Calculated properties

crystal  system  functional  remark  energy barrier measured from the adsorbed state [eV]  transition-state energy relative to the separated reactants [eV]  energy barrier of the reverse surface reaction, from adsorbed products [eV]  overall activation energy, largest rise from any state to a later one, with desorption included [eV]
α-cristobalite SiO₂(101) surface with a single-silanol density of 4.9 nm⁻²  reaction O-Ni(C5H5)* + H2 → O-NiH* + CpH (co-reactant's ligand exchange; following O-H* + NiCp2 → O-Ni(C5H5)* + CpH; the grafted Ni is bonded to one O of the surface), periodic surface cell, 1.63 nm²  rev-vdW-DF2//r2SCAN+rVV10  r2SCAN+rVV10 missed its lab check on barriers; a spin crossing wasn't calculated  0.55  0.47  0.79  2.28